Formula & Symmetry & System & Theory & Result \\
\hline
cubic ordered Mg0.25Zn0.75Se & P-43m, no. 215 & - & PBEsol & relative permittivity εr (electronic contribution, averaged over directions) 6.649; static refractive index n(0) averaged over directions 2.579; extraordinary minus ordinary refractive index 0.000 \\
rock-salt InTe & - & neutral In antisite on the Te site, 32-atom cell, In-rich growth conditions & MACE-MPA-0 (machine-learned potential) & E_f 0.03 eV \\
VN & P63mc & (11-20) surface, 7.4 Å film & PET-OMat-S (machine-learned potential) & specific surface energy 1.27 J/m2 \\
rhombohedral HgZnSSe & R3m, no. 160 & - & MACE-MPA-0 (machine-learned potential) & elastic stiffness c44 16.06 GPa; Voigt-Reuss-Hill Poisson ratio ν_VRH 0.337; polycrystalline longitudinal elastic wave velocity vl 3.555 km s⁻¹; transverse elastic wave velocity in the polycrystal 1.762 km s⁻¹; θD^el 200.5 K \\